DFT results

| compound | space group | case | functional | remark | result |
|---|---|---|---|---|---|
| hydroxyl-covered monoclinic HfO2(001) with a bridging OH density of 7.6 × 10¹⁴ cm⁻² | - | surface Hf atom (bonded to 6 O, and to O of the adsorbate; 1.1 Å below the adsorbate-free surface's top heavy atom) beside intact adsorbed acetic acid, coverage 0.95 per nm² | r2SCAN on r2SCAN+rVV10 geometries | at best metastable, as a reacted form is lower | ground-state Bader charge of Hf 2.63 e; q_Bader(Hf) with the core hole (hole charge included) 2.79 e |
| titanium disilicide | Fddd, no. 70 | random distribution of Al on the Si sublattice, 6.2 per 100 lattice sites, or 9% of the Si sites | r2SCAN on PBEsol geometries | - | approximate Ti share of the projected DOS at the Fermi level 83 %; approximate Si share of the projected DOS at the Fermi level 15 %; approximate Al share of the projected DOS at the Fermi level 2 % |